At the r2SCAN molecular dynamics level, the recoil ejection of Si from the surface of amorphous SiO₂ with 1.4 free OH groups per nm² (kick along the outward normal to the Si atom, which has 4 Si-O bonds to the surface and lies 1.27 Å below the highest atom, 1.45 nm² cell at 0 K, one trajectory after a recoil of 23.43 eV) (remark: a learned potential made the glass) shows a m(Si) within the atomic spheres at t = 43.38 fs of 0.32 Bohr magnetons, a m(Si) within the atomic spheres at t = 55.38 fs of 0.39 Bohr magnetons, a m(Si) within the atomic spheres at t = 71.88 fs of 0.47 Bohr magnetons and a m(Si) within the atomic spheres at t = 88.38 fs of 0.50 Bohr magnetons.